Crystal & Space group & System & Method & Remark & Result \\
\hline
trigonal Nb2SrBa3O9 & P-3m1 & H replacing O (6-fold site), 1 of 18 replaced & mBEEF & doubtful & total magnetization of the cell 1.003 Bohr magnetons \\
wurtzite MgTe & - & Hf replacing Mg, 1 of 18 replaced & rMS-RPBEl & - & total magnetization of the cell 1.998 Bohr magnetons; largest local magnetic moment (spin contribution) 1.143 Bohr magnetons \\
Cu2ZnSiSe4 & Pmn21 & Fe substituting for Zn, 1 in 4 & PBEsol & - & total magnetization of the cell 4 Bohr magnetons; largest local magnetic moment (spin contribution) 3.032 Bohr magnetons \\
rhombohedral PbFrF3 & R3c & In replacing Pb, 1 of 6 replaced & r2SCAN & - & total magnetization of the cell 1 Bohr magnetons; largest local magnetic moment (spin contribution) 0.414 Bohr magnetons \\
TlCr5Se8 & C2/m & neutral Tl interstitial, 28-atom cell & r2SCAN & - & total magnetization of the cell 31 Bohr magnetons; largest local magnetic moment (spin contribution) 3.174 Bohr magnetons \\
monoclinic Ga5InPAs5 & P2 & Cd replacing Ga (site 2 of 3), 1 of 10 replaced & vdW-DF-C09 & doubtful & total magnetization of the cell 0.000 Bohr magnetons; largest local magnetic moment (spin contribution) 0.000 Bohr magnetons \\
tetragonal ordered AgCl0.75Br0.25 & I-42m & S replacing Cl (site 2 of 2), 1 of 12 replaced & r2SCANh & doubtful & total magnetization of the cell 1 Bohr magnetons; largest local magnetic moment (spin contribution) 0.325 Bohr magnetons \\
rhombohedral Pb2AgLiCl6 & R3 & neutral Ag antisite on the Pb site (site 1 of 2), simulation box of 40 atoms & AM05 & - & total magnetization of the cell 0.925 Bohr magnetons; largest local magnetic moment (spin contribution) 0.114 Bohr magnetons \\
tetragonal AlFeLa2O6 & I4/m & Cd replacing Fe, 1 of 4 replaced & AM05+U & not the ground state & total magnetization of the cell 14 Bohr magnetons; largest local magnetic moment (spin contribution) 4.228 Bohr magnetons \\
Cd5HgS2Se4 & P3 & Ag substituting for Cd (next to 1 S and 3 Se), 1 in 15 & PBEsol & doubtful & total magnetization of the cell 0.499 Bohr magnetons; largest local magnetic moment (spin contribution) 0.068 Bohr magnetons \\
SiC2N4 & Pn-3m & Ag substituting for Si, 1 in 4 & r2SCAN & - & total magnetization of the cell 1 Bohr magnetons; largest local magnetic moment (spin contribution) 0.081 Bohr magnetons \\
RbAlS2 & Ama2 & I substituting for S (5-fold site), 1 in 16 & r2SCAN+D3(BJ) & doubtful: it relaxed to a cell whose proportions differ from the given one's by over 8% & total magnetization of the cell 1 Bohr magnetons; largest local magnetic moment (spin contribution) 0.136 Bohr magnetons \\
RuAgF6 & R-3 & neutral Ru vacancy, 32-atom cell & AM05 & doubtful: the moment doesn't fit the electron count, so bands are partly filled on this k-mesh & total magnetization of the cell 7.822 Bohr magnetons; largest local magnetic moment (spin contribution) 1.798 Bohr magnetons \\
Sr2Ta2O7 & Cmcm & As substituting for O (site 4 of 5), 1 in 28 & r2SCAN+D3(BJ) & - & total magnetization of the cell 1 Bohr magnetons; largest local magnetic moment (spin contribution) 0.438 Bohr magnetons \\
CdInAlSe4 & I-4 & Cl substituting for Se, 1 in 20 & HSE06 & doubtful & total magnetization of the cell 1 Bohr magnetons \\
rhombohedral Ba2NH & R3m & neutral H vacancy, simulation box of 28 atoms & mBEEF & - & total magnetization of the cell 1 Bohr magnetons; largest local magnetic moment (spin contribution) 0.021 Bohr magnetons \\
BaCuP2O7 & P-1 & neutral O vacancy (site 2 of 7), 44-atom cell & PBEsol & doubtful: the moment doesn't fit the electron count, so bands are partly filled on this k-mesh & total magnetization of the cell 3.813 Bohr magnetons; largest local magnetic moment (spin contribution) 0.638 Bohr magnetons \\
tetragonal Ni14MnAs & P4/mmm & neutral Ni vacancy (site 1 of 5), simulation box of 32 atoms & SOGGA11 & doubtful & total magnetization of the cell 17.67 Bohr magnetons \\
trigonal GaIn7Te2Se6 & P3m1 & neutral In vacancy (site 6 of 7), simulation box of 48 atoms & r2SCAN+rVV10 & doubtful & total magnetization of the cell 0.333 Bohr magnetons; largest local magnetic moment (spin contribution) 0.024 Bohr magnetons \\
monoclinic FeMgF4 & C2/c & O replacing F (next to 1 Fe and 2 Mg), 1 of 16 replaced & r2SCAN+rVV10 & - & total magnetization of the cell 17 Bohr magnetons; largest local magnetic moment (spin contribution) 3.961 Bohr magnetons \\
X1-La2SiO5 & - & Hf replacing La (7-fold site), 1 of 8 replaced & PBEsol & - & total magnetization of the cell 1 Bohr magnetons \\
tetragonal AgCs2F5 & P4/mmm & Ba replacing Cs, doped with 25% barium & r2SCAN+rVV10 & doubtful: the cells may be in different spin or electronic states, so their differences needn't come from the stated change & total magnetization of the cell 3 Bohr magnetons; largest local magnetic moment (spin contribution) 0.792 Bohr magnetons \\
Ba2LaTaO6 & C2/m & Sc substituting for Ta, 1 in 4 & PBEsol & - & total magnetization of the cell 2 Bohr magnetons; largest local magnetic moment (spin contribution) 0.227 Bohr magnetons \\
InGaSe2 & P-6m2 & neutral In vacancy (next to 1 In and 3 Se), 48-atom cell & r2SCAN+D3(BJ) & doubtful & total magnetization of the cell 0.333 Bohr magnetons; largest local magnetic moment (spin contribution) 0.023 Bohr magnetons \\